Simulation summary

germanium disulfide (GeS2) [P4_2/nmc] by DFT (PBE) -> computed band gap 1.1 eV [lab value: GeS2 (phase not stated): band gap = 3.4 eV]
LaBN2 [R-3c] by an optimally tuned hybrid with spin-orbit coupling -> computed band gap 3.2 eV
Sc2CaNa2S5 [R3m] by HSE06 hybrid DFT -> computed band gap 1.7 eV
SnIn2CaSb4 [I-4] by r2SCAN meta-GGA -> computed band gap 0.2 eV
SbB3S6 [P-1] by HSE06 hybrid DFT -> computed band gap 3.4 eV
Au4Ho [Pmm2] by DFT (PBE) (remark: 4f levels left out) -> computed band gap 0.0 eV
InAg2KSb2 [P2_1/m] by DFT (PBE) -> computed band gap 0.0 eV
Sn2Au4Sm [I4/mmm] by r2SCAN meta-GGA (remark: 4f levels left out) -> computed band gap 0.0 eV
Be7Se4S3 [P6_3] by HSEsol -> computed band gap 4.1 eV
cobalt antimony sulfide (CoSbS) [P2_13], without spin polarization by DFT (PBE) -> computed band gap 0.5 eV [lab value: CoSbS (phase not stated): band gap = 0.69 eV (from high-temperature resistivity, resistivity Arrhenius fit)]
lutetium oxyfluoride (LuOF) [P4_2/mmc] by HSE06 hybrid DFT -> computed band gap 6.7 eV
TaCu2KSe4 [Ama2] by DD-r2SCANH with spin-orbit coupling -> computed band gap 2.9 eV